Calculated properties

Within r²SCAN, ordered Zr₀.₅Ti₁.₅N₂O (Cm) (remark: doubtful: the cell and its end members may not have kept one structure) is found to have an energy of mixing from Ti2N2O and Zr2N2O in the C2/m structure of -3.783 meV/atom.